Relaxed structures from a DFT study of Zn at the coincidence interface of Rh(111) with Al-terminated α-Al2O3(0001)

They can include metastable forms and reference structures, such as a clean host or a free molecule. Learned potentials proposed many of the starting structures, and made any amorphous part.

A slab (Al32O48Rh83Zn), relaxed in r2SCAN with the first 28 atoms held:
164
Lattice="8.0621 4.6547 0 -8.0621 4.6547 0 0 0 35.74" pbc="T T F"
O 1.308 0.843 13.251
O 2.65 3.039 13.251
O 0.077 3.103 13.251
O -2.723 3.17 13.251
O 5.34 3.17 13.251
O -3.954 5.43 13.251
O -1.381 5.367 13.251
O 4.108 5.43 13.251
O 6.681 5.367 13.251
O 1.308 5.497 13.251
O 2.65 7.694 13.251
O 0.077 7.757 13.251
Al -1.342 2.328 13.843
Al -5.373 4.655 13.843
Al 2.689 4.655 13.843
Al -1.342 6.983 13.843
Rh 0.012 1.548 16.164
Rh 2.687 1.564 16.164
Rh -4.019 3.876 16.164
Rh -1.344 3.891 16.164
Rh 1.336 3.872 16.164
Rh 4.043 3.876 16.164
Rh 6.718 3.891 16.164
Rh -2.695 6.199 16.164
Rh 0.012 6.203 16.164
Rh 2.687 6.219 16.164
Rh 5.367 6.199 16.164
Rh 1.336 8.527 16.164
Al 0.001 0.001 6.5
Al -4.03 2.328 6.5
Al 4.032 2.328 6.5
Al 0.001 4.656 6.5
O 2.576 1.531 6.708
O 0.04 1.661 6.708
O 1.42 3.793 6.708
O -1.455 3.859 6.708
O 6.607 3.859 6.708
O -3.991 3.988 6.708
O 4.071 3.988 6.708
O -2.611 6.12 6.708
O 5.451 6.12 6.708
O 2.576 6.186 6.708
O 0.039 6.315 6.708
O 1.42 8.447 6.708
Al -1.342 2.328 7.623
Al -5.373 4.655 7.623
Al 2.689 4.655 7.623
Al -1.342 6.983 7.623
Al 1.345 2.328 7.877
Al -2.686 4.655 7.877
Al 5.376 4.655 7.877
Al 1.345 6.983 7.877
O -1.342 0.876 8.885
O -2.6 3.054 8.885
O -0.085 3.055 8.885
O -5.373 3.203 8.885
O 2.689 3.203 8.885
O -6.631 5.381 8.885
O -4.116 5.382 8.885
O 1.431 5.381 8.885
O 3.946 5.382 8.885
O -1.342 5.531 8.885
O -2.6 7.708 8.885
O -0.085 7.709 8.885
Al 0.001 0.001 9.773
Al -4.03 2.328 9.773
Al 4.032 2.328 9.773
Al 0.001 4.655 9.773
Al -1.342 2.328 10.22
Al -5.373 4.655 10.22
Al 2.689 4.655 10.22
Al -1.342 6.983 10.22
O 0.011 1.448 11.091
O 2.774 1.613 11.091
O -4.02 3.776 11.09
O 4.042 3.776 11.091
O -1.257 3.94 11.091
O 1.25 3.923 11.09
O 6.805 3.94 11.091
O 0.011 6.103 11.09
O -2.781 6.251 11.091
O 2.774 6.268 11.091
O 5.281 6.251 11.091
O 1.25 8.578 11.091
Al 1.345 2.328 12.083
Al -2.686 4.655 12.083
Al 5.376 4.655 12.083
Al 1.345 6.983 12.083
Al 0.001 0.001 12.347
Al -4.03 2.328 12.347
Al 4.033 2.328 12.347
Al 0.001 4.655 12.347
Rh -1.343 0.789 18.325
Rh -5.374 3.117 18.324
Rh -2.677 3.095 18.324
Rh -0.013 3.097 18.324
Rh 2.688 3.117 18.324
Rh -6.707 5.421 18.326
Rh -4.044 5.425 18.324
Rh -1.343 5.445 18.326
Rh 1.355 5.422 18.324
Rh 4.017 5.424 18.325
Rh -2.676 7.749 18.324
Rh -0.013 7.752 18.324
Rh -1.345 2.326 20.515
Rh 1.343 2.325 20.492
Rh 4.03 2.326 20.495
Rh -8.062 4.654 20.493
Rh -5.372 4.651 20.52
Rh -2.688 4.655 20.492
Rh -0.002 4.655 20.493
Rh 2.682 4.651 20.52
Rh 5.372 4.654 20.492
Rh -1.345 6.986 20.52
Rh 1.342 6.981 20.494
Rh 4.029 6.98 20.493
Rh -2.687 1.552 22.706
Rh -0.003 1.552 22.705
Rh 2.683 1.554 22.706
Rh -4.036 3.88 22.702
Rh -1.345 3.876 22.705
Rh 1.345 3.88 22.702
Rh 4.034 3.878 22.706
Rh -2.69 6.201 22.707
Rh 0 6.202 22.706
Rh 2.688 6.209 22.706
Rh -1.345 8.529 22.702
Rh 1.338 8.533 22.706
Rh 1.336 0.779 24.915
Rh -5.378 3.105 24.913
Rh -2.692 3.104 24.902
Rh 0.002 3.104 24.901
Rh 2.688 3.105 24.913
Rh -4.036 5.431 24.913
Rh -1.345 5.422 24.915
Rh 1.346 5.43 24.913
Rh 4.036 5.433 24.915
Rh 6.717 5.426 24.902
Rh -2.687 7.754 24.913
Rh -0.002 7.754 24.913
Rh -0.009 0.007 27.089
Rh -4.021 2.327 27.089
Zn -1.345 2.326 27.079
Rh 1.33 2.328 27.088
Rh 4.029 2.326 27.085
Rh -2.685 4.643 27.089
Rh -0.006 4.643 27.088
Rh -5.38 4.655 27.09
Rh 2.688 4.655 27.091
Rh 5.38 4.663 27.088
Rh -1.345 6.978 27.09
Rh 1.342 6.981 27.085
Rh -2.681 1.555 29.227
Rh -0.013 1.556 29.226
Rh 2.683 1.551 29.234
Rh -4.033 3.877 29.231
Rh -1.346 3.866 29.226
Rh 1.34 3.877 29.232
Rh 4.029 3.878 29.235
Rh 6.716 3.878 29.231
Rh -2.689 6.204 29.235
Rh -0.003 6.203 29.234
Rh 2.685 6.205 29.235
Rh 1.341 8.533 29.235
